Computed values

Crystal  Space group  Functional  Stiffness matrix element C44 [GPa]  Poisson's ratio (Voigt–Reuss–Hill average)  Longitudinal sound speed in the polycrystalline material [km/s]  vt (polycrystal) [km/s]  Debye temperature from elastic wave velocities [K]
Cd6S3SeTe2  P3m1, no. 156  PET-OMAD-S (machine-learned potential)  13.20  0.362  3.600  1.672  184.1